First-principles data

Formula	Space group	Case	Method	Result
NiAlSc (76.7% Sc)	Pm-3m	random alloy	r2SCAN	average nearest-neighbor distance d(Ni–Al) 2.59 Å; average nearest-neighbor distance d(Ni–Sc) 2.70 Å
Ba2Ir0.267Sn0.733O4	I4/mmm	random alloy	r2SCAN	average nearest-neighbor distance d(Ir–O) 2.04 Å; average nearest-neighbor distance d(Sn–O) 2.07 Å
Al0.5Hf0.5B2	P6/mmm	random alloy	r2SCAN	average nearest-neighbor distance d(Al–B) 2.45 Å; average nearest-neighbor distance d(Hf–B) 2.48 Å
Cu2Cd0.25Mn0.75SiS4	Pmn21	random alloy	r2SCAN	average nearest-neighbor distance d(Cd–S) 2.53 Å; average nearest-neighbor distance d(Mn–S) 2.43 Å
Lu2Ru1.25Sn0.75O7	Fd-3m	random alloy	r2SCAN	average nearest-neighbor distance d(Ru–O) 1.99 Å; average nearest-neighbor distance d(Sn–O) 2.04 Å
Mn0.5Zn0.5Ni	Pm-3m	random alloy	r2SCAN	average nearest-neighbor distance d(Mn–Ni) 2.50 Å; average nearest-neighbor distance d(Zn–Ni) 2.49 Å
Hf0.5Zr0.5O2	Pbca	random alloy	r2SCAN	average nearest-neighbor distance d(Hf–O) 2.15 Å; average nearest-neighbor distance d(Zr–O) 2.16 Å
Sr2V0.5Sn0.5O4	I4/mmm	random alloy	r2SCAN+U	average nearest-neighbor distance d(V–O) 1.94 Å; average nearest-neighbor distance d(Sn–O) 2.04 Å
Co2FeGa0.75Si0.25	Fm-3m	random alloy	r2SCAN	average nearest-neighbor distance d(Co–Ga) 2.46 Å; average nearest-neighbor distance d(Co–Si) 2.41 Å
GaP0.75As0.25	P63mc	random alloy	r2SCAN	average nearest-neighbor distance d(Ga–P) 2.37 Å; average nearest-neighbor distance d(Ga–As) 2.43 Å
LaSbP (75.6% P)	Fm-3m	random alloy	r2SCAN+rVV10	average nearest-neighbor distance d(La–Sb) 3.18 Å; average nearest-neighbor distance d(La–P) 3.06 Å
V0.9Ti0.1O2	Pnma	random alloy	r2SCAN+U	average nearest-neighbor distance d(V–O) 1.94 Å; average nearest-neighbor distance d(Ti–O) 1.96 Å
Sr0.65Ba0.35WO4	I4_1/a	random alloy	r2SCAN	average nearest-neighbor distance d(Sr–O) 2.62 Å; average nearest-neighbor distance d(Ba–O) 2.73 Å
Sn0.238Ge0.762O2	P4_2/mnm	random alloy	r2SCAN	average nearest-neighbor distance d(Sn–O) 2.03 Å; average nearest-neighbor distance d(Ge–O) 1.90 Å
YTi0.5Cr0.5O3	Pnma	random alloy	r2SCAN+U	average nearest-neighbor distance d(Ti–O) 2.04 Å; average nearest-neighbor distance d(Cr–O) 2.00 Å
CdSi(As0.75P0.25)2	I-42d	random alloy	r2SCAN	average nearest-neighbor distance d(Cd–As) 2.64 Å; average nearest-neighbor distance d(Cd–P) 2.58 Å; average nearest-neighbor distance d(Si–As) 2.36 Å; average nearest-neighbor distance d(Si–P) 2.27 Å
Bi2Te2.267Se0.733	R-3m	random alloy	r2SCAN+rVV10	average nearest-neighbor distance d(Bi–Te) 3.14 Å; average nearest-neighbor distance d(Bi–Se) 3.01 Å
Sr0.257Ba0.743O2	I4/mmm	random alloy	r2SCAN	average nearest-neighbor distance d(Sr–O) 2.69 Å; average nearest-neighbor distance d(Ba–O) 2.77 Å
Ca0.9Sr0.1Ni4O8	R-3m	random alloy	r2SCAN+U	average nearest-neighbor distance d(Ca–O) 2.36 Å; average nearest-neighbor distance d(Sr–O) 2.46 Å
Al0.867Ru0.133P	F-43m	random alloy	r2SCAN	average nearest-neighbor distance d(Al–P) 2.37 Å; average nearest-neighbor distance d(Ru–P) 2.28 Å
ZnGe0.25Si0.75P2	I-42d	random alloy	r2SCAN	average nearest-neighbor distance d(Ge–P) 2.32 Å; average nearest-neighbor distance d(Si–P) 2.26 Å
Zr0.733Y0.267Si	Cmcm	random alloy	r2SCAN	average nearest-neighbor distance d(Zr–Si) 2.83 Å; average nearest-neighbor distance d(Y–Si) 2.89 Å
AgGa0.9In0.1O2	R-3m	random alloy	r2SCAN	average nearest-neighbor distance d(Ga–O) 2.00 Å; average nearest-neighbor distance d(In–O) 2.14 Å
Hf0.952W0.048Se2	P-3m1	random alloy	r2SCAN+rVV10	average nearest-neighbor distance d(Hf–Se) 2.67 Å; average nearest-neighbor distance d(W–Se) 2.60 Å